B2 ScCd (Pm-3m): theory against experiment

Lattice constant a
- measured: 3.513 Å (CsCl type, 298 K)
- calculated, DFT (r2SCAN): 3.522 Å
- calculated, DFT-PBEsol: 3.486 Å
- calculated, DFT-PBE: 3.535 Å